DFT results

Crystal  Symmetry  System  Functional  Remark  Axial ZFS DSS from the spin-spin interaction alone [MHz]  Magnitude of the zero-field splitting parameter E (spin-spin contribution only) [MHz]
zinc blende GaP  -  silicon–vacancy complex (SiGa–VGa), q = +1, S = 3/2, approximate Cs symmetry  DD-PBE0 on HSE06 geometries  such values missed their lab check; the ground state is unsure; not corrected for spin contamination; values under 150 MHz may be the supercell's  277  8
alpha-quartz GeO2  P3121  Hf on Ge's site next to N on O's site, charge +1, spin 1, about C1 symmetry  DD-PBE0 on HSE06 geometries  such values missed their lab check; not corrected for spin contamination; values under 150 MHz may be the supercell's  53607  25
BN  F-43m  Zn on B's site, charge +1, spin 1, about C3v symmetry  DD-PBE0 on HSE06 geometries  such values missed their lab check; not corrected for spin contamination  2449  0.00
MgO  No. 225  nitrogen–sodium complex (NO–NaMg), q = 0, S = 1, near-C2v point group  HSE06  such values missed their lab check; not corrected for spin contamination; values under 150 MHz may be the supercell's  40533  50
4H-SiC  -  arsenic–magnesium complex (AsSi–MgSi), 4H polytype, q = +1, S = 1, h and k sites of the Si sublattice, near-Cs symmetry  PBEsol on HSE06 geometries  such values missed their lab check; not corrected for spin contamination; values under 150 MHz may be the supercell's  1372  62
C  Fd-3m  Be on C's site next to Mg on C's site, charge 0, spin 1, about C3v symmetry  HSE06  such values missed their lab check; not corrected for spin contamination  2484  0.00
bixbyite In2O3  No. 206  gallium–nitrogen complex (GaIn–NO), Q = +3, S = 1, In site, CN 6, avg. d(In–O) = 2.19 Å, ~C1  PBEsol on HSE06 geometries  such values missed their lab check; the ground state is unsure; not corrected for spin contamination  26505  169
ZrSiO4  No. 141  nitrogen replacing oxygen (NO), spin-1 center in the +3 charge state, symmetry close to C1  PBEsol on HSE06 geometries  such values missed their lab check; this charge is never the stable one; a lower, rearranged state exists; not corrected for spin contamination  36799  209